Simulation summary

We ran r2SCAN meta-GGA on La on Hf's site near the interface of monoclinic HfO2(001) on amorphous SiO2 (0.9 Å into the monoclinic HfO2 from interface 2, at a site bonded to 7 O) (remark: one site in one model; shallow levels aren't counted) and found that its stable charge state with the Fermi level at the VBM of monoclinic HfO2 is 1 e and its thermodynamically stable charge q with E_F at E_C of monoclinic HfO2 is -1 e.